Calculated properties

[PW91] cadmium zinc oxide (CdZnO2) (No. 123), (110) slab, thickness t = 9.1 Å: electron work function = 4.6 eV
[PBE] Sc-Cu compound ScCu3 (No. 139), (100) slab, thickness t = 7.9 Å: electron work function = 3.8 eV
[LDA] FeB-type TiSi (Pnma), (001) surface, 7.5 Å film: electron work function = 4.2 eV
[r2SCAN+SOC] Ca2CuO2Br2, S substituting for Br in a sheet, 1 in 8 (remark: doubtful): electron work function = 5.8 eV
[PBEsol] B20 NiSi (P213), (001) surface, 4.5 Å film: electron work function = 4.8 eV; vs measured: NiSi (Pnma): work function = 4.7 eV
[r2SCAN] PtPdGeSi (Pmc21), (010) surface, 6.2 Å film: electron work function = 4.8 eV
[BLYP] Al-Pb compound AlPb (No. 12), (100) slab, thickness t = 15.8 Å: electron work function = 3.3 eV
[PBE+D3(BJ)] molybdenum tin telluride (Mo3SnTe8) (No. 6), sheet, layer number N = 1 (remark: doubtful): electron work function = 4.5 eV
[PBE] rutile WO2 (P42/mnm), (100) surface, 7.5 Å film: electron work function = 6.1 eV; vs measured: WO2 (P21/c): work function = 4.95 eV
[LDA] CoCl2 (P-3m1), sheet, 1 layer: electron work function = 6.2 eV
[PBEsol] marcasite iron ditelluride (No. 58), (010) slab, thickness t = 15.4 Å (remark: doubtful): electron work function = 4.8 eV
[r2SCAN] tungsten molybdenum silicide (WMoSi4), (100) film, approximately 8 Å in thickness, {001}-oriented with respect to the parent tetragonal axes: electron work function = 4.6 eV
[revPBE] silicon dioxide (SiO2), (100) film, approximately 10 Å thick, with Se on the outermost O sites: electron work function = 3.5 eV
[optB88-vdW] WMoC (R3m), (11-20) surface, 7.5 Å film: electron work function = 4.4 eV
[PBE] orthorhombic NiGe (Pnma), (100) surface, 8.1 Å film: electron work function = 4.6 eV
[WC] CuZrSiAs (No. 129), (100) slab, thickness t = 3.6 Å: electron work function = 4.7 eV